SnAgMn2Te4 in I-42m by MACE-MPA-0 (machine-learned potential) (remark: without LO-TO splitting) → ω_max(Γ) 164 1/cm
Co8HfMg3 in P3m1 by MACE-MPA-0 (machine-learned potential) (remark: without LO-TO splitting) → ω_max(Γ) 293 1/cm
SnTiCa2O6 in Fm-3m by MACE-MPA-0 (machine-learned potential) (remark: without LO-TO splitting) → ω_max(Γ) 834 1/cm
half-Heusler BiNiY, ε_biax = +1% in the (001) plane by PBEsol (remark: without LO-TO splitting) → ω_max(Γ) 183 1/cm
C2Sb2O6S2 in C2/c, pressurized to 6 GPa by rVV10 (remark: without LO-TO splitting) → ω_max(Γ) 1554 1/cm
NiPdSb4 in P4/mmm by SevenNet-l3i5 (machine-learned potential) (remark: without LO-TO splitting) → ω_max(Γ) 114 1/cm
C9H6FeO8 in P-1, pressurized to 0.5 GPa by r²SCAN+D3(BJ) (remark: without LO-TO splitting) → ω_max(Γ) 3196 1/cm
C24H20O4 in P21/c, at 2 GPa by rVV10 (remark: without LO-TO splitting) → ω_max(Γ) 3183 1/cm
In3Au4Sb in I4/mmm by PET-OMat-S (machine-learned potential) (remark: without LO-TO splitting) → ω_max(Γ) 120 1/cm
Cu2Ag3Ni2 in C2/m by MACE-MPA-0 (machine-learned potential) (remark: without LO-TO splitting) → ω_max(Γ) 201 1/cm
Cu2GeAs2 in I-42d by PET-OMat-S (machine-learned potential) (remark: without LO-TO splitting) → ω_max(Γ) 267 1/cm
TaCdNO2 in P4mm by SevenNet-l3i5 (machine-learned potential) (remark: without LO-TO splitting) → ω_max(Γ) 807 1/cm
ordered Hg0.125Zn0.875S0.875Se0.125 in P3m1 by PET-MAD-S 1.6 (machine-learned potential) (remark: without LO-TO splitting) → ω_max(Γ) 339 1/cm
AlAuPdHf in F-43m by HSE06 (remark: without LO-TO splitting) → ω_max(Γ) 216 1/cm
ZrTiPt2Si2 in P-4m2 by N12 (remark: without LO-TO splitting) → ω_max(Γ) 351 1/cm
Ni3Ti5 in Im-3m by PBEsol (remark: without LO-TO splitting) → ω_max(Γ) 271 1/cm
C52H32N6 in P-1 by rVV10 (remark: without LO-TO splitting) → ω_max(Γ) 3149 1/cm
Y6P3As2Bi in C2/m by PET-OMat-S (machine-learned potential) (remark: without LO-TO splitting) → ω_max(Γ) 281 1/cm
Co3Ni2Mn in C2/m by PBEsol (remark: without LO-TO splitting) → ω_max(Γ) 282 1/cm
RuSiO4 in Cmmm by BEEF-vdW (remark: without LO-TO splitting) → ω_max(Γ) 843 1/cm
Mn2O3 in R-3, (0001) biaxial strain, ε_∥ = -3%, ε_⊥ = 0 by PBEsol (remark: without LO-TO splitting) → ω_max(Γ) 670 1/cm
Pt3YGe in P4mm by PBEsol (remark: without LO-TO splitting) → ω_max(Γ) 303 1/cm
W3VZr2 in P4/mmm by MACE-MPA-0 (machine-learned potential) (remark: without LO-TO splitting) → ω_max(Γ) 211 1/cm
Sb2MoO6 in Aea2 by PET-OMat-S (machine-learned potential) (remark: without LO-TO splitting) → ω_max(Γ) 883 1/cm